Calculated properties

MgCdHg2Te4 (space group P3m1) by GGA-PBEsol (remark: doubtful: the gap is so narrow that the bands may be crossed or inverted) => calculated band gap 0.04 eV
In3GaSbAs3 (space group Amm2) by AM05 => atomic volume 28.5 Å3/atom